Calculated properties

TiNb2CN2 in I4mm was studied in MACE-MPA-0 (machine-learned potential), where its B$_{0}$ equals 288 GPa.

chalcopyrite AlCuSe$_{2}$ in I-42d, No. 122 was studied in PET-OMAD-S (machine-learned potential), where its B$_{0}$ equals 70 GPa. Experimentally, AlCuSe2 (I-42d) has a bulk modulus of 84 GPa (chalcopyrite).

Within MACE-MPA-0 (machine-learned potential), VNb$_{4}$Ta$_{3}$C$_{2}$N$_{6}$ in Cm, No. 8 is found to have a B$_{0}$ of 332 GPa.

Sr$_{5}$Si$_{2}$Se in P4/mmm, No. 123 was studied in PET-MAD-S 1.6 (machine-learned potential), where its B$_{0}$ equals 31 GPa.

Within GGA-PBEsol, body-centered cubic Li is found to have a B$_{0}$ of 14 GPa. Experimentally, it has a bulk modulus of 11.6 GPa (300 K).

Within MACE-MPA-0 (machine-learned potential), NbAsBr in Cm, No. 8 (remark: doubtful: it relaxed to a cell whose proportions differ from the given one's by over 8%) is found to have a B$_{0}$ of 34 GPa.

Within SevenNet-0 (machine-learned potential), Al$_{2}$PtCo in P4/mmm, No. 123 is found to have a B$_{0}$ of 169 GPa.

Mg3Sn in P63/mmc was studied in MACE-MPA-0 (machine-learned potential), where its B$_{0}$ equals 42 GPa.

Within MACE-MPA-0 (machine-learned potential), PtHfSi$_{2}$ in Pmc2$_{1}$, No. 26 (remark: doubtful: it relaxed to a cell whose proportions differ from the given one's by over 8%) is found to have a B$_{0}$ of 123 GPa.

Ga$_{6}$PN$_{2}$As$_{3}$ in P31m, No. 157 was studied in PET-OMat-S (machine-learned potential), where its B$_{0}$ equals 81 GPa.

Within PET-OMAD-S (machine-learned potential), SnHfS$_{4}$ in Imma, No. 74 is found to have a B$_{0}$ of 43 GPa.

Within GGA-PBEsol, Zn$_{3}$CdMg$_{2}$O$_{6}$ in R3, No. 146 is found to have a B$_{0}$ of 126 GPa.